crystal & symmetry & theory & energy of mixing from Si and Ge in the P63/mmc structure [meV/atom] \\
\hline
Si7Ge & Cm & PET-OMat-S (machine-learned potential) & 8.621 \\